At the DFT (PBEsol) level, argutite (GeO2) (+2% biaxial strain in the (110) plane, other dimensions held) shows an energy relative to the unstrained structure of 14.67 meV atom⁻¹ and an average of the two in-plane principal stresses (tension taken as positive) of 11.99 GPa.
At the MACE-MPA-0 (machine-learned potential) level, SrRhGa intermetallic in P4/nmm, tetragonal (+1.5% biaxial strain in the (001) plane) shows an energy relative to the unstrained structure of 2.824 meV atom⁻¹ and an average of the two in-plane principal stresses (tension taken as positive) of 1.200 GPa.
At the PBEsol+D3(BJ) level, double perovskite MgLa2GeO6 (+1% uniaxial strain along [11-20]) (remark: doubtful: the cells may differ in a second way, such as a distortion that only some of them made, so their differences needn't come from the stated change) shows an energy relative to the unstrained structure of 0.036 meV atom⁻¹.
At the HSE12s level, Si in Ia-3 (+1.8% shear strain between [001] and [110]) shows an energy relative to the unstrained structure of 1.373 meV atom⁻¹ and a shearing stress (τ) of 1.377 GPa.
According to SevenNet-0 (machine-learned potential), fergusonite LaNbO4 in C2/c, monoclinic (-0.8% uniaxial strain along [001]) (remark: doubtful) has an energy relative to the unstrained structure of 0.170 meV atom⁻¹ and a longitudinal stress in uniaxial tension (+) or compression (−) of -0.442 GPa.
According to EAM (force field), Co4CuAgAl2 in Cmmm (+1.5% biaxial strain in the (001) plane) has an energy relative to the unstrained structure of 3.496 meV atom⁻¹ and an average of the two in-plane principal stresses (tension taken as positive) of 2.783 GPa.
According to PET-OMat-S (machine-learned potential), zinc-blende GaAs (+1.5% uniaxial strain along [001]) has an energy relative to the unstrained structure of 1.330 meV atom⁻¹ and a longitudinal stress in uniaxial tension (+) or compression (−) of 1.149 GPa.
At the DFT (PBEsol) level, LiAg2SbS4 in I-4, tetragonal (-0.5% uniaxial strain along [110]) shows an energy relative to the unstrained structure of 0.082 meV atom⁻¹ and a longitudinal stress in uniaxial tension (+) or compression (−) of -0.231 GPa.
According to SCAN+rVV10, tetragonal HfO2 (+2.4% biaxial strain in the (100) plane, other dimensions held) has an energy relative to the unstrained structure of 15.07 meV atom⁻¹ and an average of the two in-plane principal stresses (tension taken as positive) of 8.997 GPa.
According to BKS (force field), SiO2 in I-42d, tetragonal (+2% uniaxial strain along [110]) (remark: doubtful) has an energy relative to the unstrained structure of 1.743 meV atom⁻¹ and a longitudinal stress in uniaxial tension (+) or compression (−) of 1.700 GPa.
According to CHGNet 0.3.0 (machine-learned potential), lithium platinum hydride (Li2PtH6) in Fm-3m, cubic (+3.6% biaxial strain in the (001) plane, other dimensions held) has an energy relative to the unstrained structure of 3.680 meV atom⁻¹ and an average of the two in-plane principal stresses (tension taken as positive) of 1.484 GPa.
According to r2SCAN+rVV10, Sr2ScSbO6 in I4/m, tetragonal (+1.6% biaxial strain in the (110) plane) has an energy relative to the unstrained structure of 7.058 meV atom⁻¹ and an average of the two in-plane principal stresses (tension taken as positive) of 5.311 GPa.